Calculations on Au3Rb2KCs3F3 [Cm] with r2SCAN yield a mean distance from the F site to its 6 nearest neighbours of 2.959 Å.